Calculated properties

crystal; space group; theory; energy of mixing from CaRh2GeP and CaPd2GeP in the I4mm structure [meV/atom]
CaPdRhGeP; No. 5; MACE-MPA-0 (machine-learned potential); 37.03